Computed values

According to DFT (r2SCAN), the point defect Mg_Ag in AgAu2 [Fddd, orthorhombic] (1/8 substitution) has a substitutional energy of -1.29 eV.
According to HSE06+D3(BJ), the point defect As_Te (site 5 of 5) in SnZr4Se5Te5 [P3m1, trigonal] (1/15 substitution) has a substitutional energy of 1.42 eV.
At the BEEF-vdW level, the point defect Hg_Ga in Ga2Ru3Mg3B [P31m, trigonal] (1/6 substitution) (remark: doubtful: it includes the strain energy of another functional's geometry) shows a substitutional energy of 1.46 eV.
At the r²SCAN+rVV10 level, the point defect Mo_In in chalcopyrite InCuTe2 (1/8 substitution) shows a substitutional energy of 2.69 eV.
At the hybrid DFT (HSE06) level, the point defect Ti_Nb (site 1 of 2) in Nb3HfC4 [Cmmm, orthorhombic] (1/12 substitution) shows a substitutional energy of -0.70 eV.
At the hybrid DFT (HSE06) level, the point defect Cl_N (site 2 of 2) in Cr4Nb4CN3 [Amm2, orthorhombic] (1/6 substitution) shows a substitutional energy of 4.77 eV.
According to vdW-DF2, Sb substituting for Sc in Sc2C [P-3m1] (1 in 18) (remark: doubtful: it includes the strain energy of another functional's geometry) has a substitutional energy of 1.99 eV.
At the PET-OMat-S+D3(BJ) (machine-learned potential) level, the point defect S_Te (site 2 of 2) in Ga2InTeSe2 [P3m1, trigonal] (1/8 substitution) shows a substitutional energy of -0.75 eV.
At the DFT (LDA) level, the point defect Bi_Cd in CdCu2GeS3Se [Cm, monoclinic] (1/4 substitution) (remark: doubtful: it includes the strain energy of another functional's geometry) shows a substitutional energy of 2.02 eV.
According to WC, the point defect Mn_Ga in zincblende GaN (1/16 substitution) (remark: doubtful: it includes the strain energy of another functional's geometry) has a substitutional energy of 1.73 eV.
According to DFT (LDA), Ca substituting for Ba (4-fold site) in Ba3YSb3 [C2/c] (1 in 12) (remark: doubtful: it includes the strain energy of another functional's geometry) has a substitutional energy of 0.33 eV.
According to DFT-PBEsol, the point defect Tl_Cd in Cd3BeSe4 [P-43m, cubic] (1/12 substitution) has a substitutional energy of 1.37 eV.
According to rMS-RPBEl, the point defect P_Si in TaZr2SiC4 [P3m1, trigonal] (1/4 substitution) (remark: doubtful: it includes the strain energy of another functional's geometry) has a substitutional energy of 1.39 eV.
At the hybrid DFT (HSE06) level, the point defect Sb_Sn (next to 3 In, 4 Ni and 2 Rh) in Sn3In3Ni5Rh [Pmm2, orthorhombic] (1/6 substitution) shows a substitutional energy of 0.11 eV.
According to DFT (LDA), the point defect La_Zr (next to 6 S) in Zr2Hf3S6Se4 [P3m1, trigonal] (1/6 substitution) (remark: doubtful: it includes the strain energy of another functional's geometry) has a substitutional energy of 0.79 eV.
According to DFT-PBEsol, the point defect S_P (9-fold site) in NiCrP [P-62m, hexagonal] (1/9 substitution) (remark: doubtful) has a substitutional energy of 0.89 eV.
According to optB86b-vdW, the point defect Ir_Pd in B2 CuPd [Pm-3m, cubic] (1/16 substitution) (remark: doubtful: it includes the strain energy of another functional's geometry) has a substitutional energy of 1.15 eV.
According to rVV10, the point defect Sb_Se in AgSe2NbO7 [Cmcm, orthorhombic] (1/8 substitution) has a substitutional energy of -1.04 eV.
According to SevenNet-l3i5 (machine-learned potential), the point defect Mo_Ta (site 2 of 2) in Ru6NbTa2Ti3 [P4mm, tetragonal] (1/4 substitution) has a substitutional energy of 0.66 eV.
At the MACE-MPA-0 (machine-learned potential) level, O substituting for N (site 2 of 2) in CdSiN2 [Pna21] (1 in 16) shows a substitutional energy of -2.43 eV.
According to MS1, the point defect Cu_Mn (site 2 of 4) in Mn8WNb3 [P3m1, trigonal] (1/24 substitution) (remark: doubtful: it includes the strain energy of another functional's geometry) has a substitutional energy of 0.13 eV.
According to hybrid DFT (HSE06), the point defect Co_Cu in stannite ZnCu2GeSe4 [I-42m, tetragonal] (1/8 substitution) (remark: doubtful: it includes the strain energy of another functional's geometry) has a substitutional energy of 0.22 eV.
According to hybrid DFT (HSE06), Re substituting for Nb in Nb3Te [Pm-3n] (1 in 24) has a substitutional energy of 1.38 eV.
At the DFT-PBEsol level, Al substituting for Ni (9-fold site) in GdNiZn [P31m] (1 in 9) shows a substitutional energy of 0.58 eV.
At the hybrid DFT (HSE06) level, the point defect Bi_Pb (site 4 of 5) in SnPb5SSe5 [P1, triclinic] (1/15 substitution) (remark: doubtful) shows a substitutional energy of 0.96 eV.
According to PBEsol+D3(BJ), the point defect I_Te in Na3TeH [P63/mmc, hexagonal] (1/6 substitution) (remark: doubtful: it includes the strain energy of another functional's geometry) has a substitutional energy of 0.65 eV.
According to DFT (r2SCAN), Cd substituting for Al (4-fold site) in Ca2Al2O5 [Ima2] (1 in 8) has a substitutional energy of 7.49 eV.
According to DFT-PBEsol, In substituting for Hf in Hf2S [P63/mmc] (1 in 16) has a substitutional energy of 1.14 eV.
According to DFT-PBEsol, the point defect Ni_Al (5-fold site) in Al3Ga4CuLa2 [C222, orthorhombic] (1/9 substitution) has a substitutional energy of -0.89 eV.
At the LAK level, Mo substituting for Al in B2 RuAl [Pm-3m] (1 in 16) (remark: doubtful: it includes the strain energy of another functional's geometry) shows a substitutional energy of 0.51 eV.
At the PET-OMat-S (machine-learned potential) level, the point defect W_Zr (12-fold site) in Cu4Zr3Si4 [C2/m, monoclinic] (1/9 substitution) shows a substitutional energy of 2.72 eV.
According to r²SCAN+SOC, the point defect Sn_Sb (8-fold site) in Zn2CaSb2 [Amm2, orthorhombic] (1/12 substitution) (remark: doubtful: it includes the strain energy of another functional's geometry) has a substitutional energy of 0.82 eV.